Calculated properties

At the SCAN level, YSc5Ga6O18 [P3, trigonal] (remark: doubtful: it includes the strain energy of another functional's geometry) shows an enthalpy of mixing ΔH_mix from the P63cm end members YGaO3 and ScGaO3 of 2.138 meV/atom.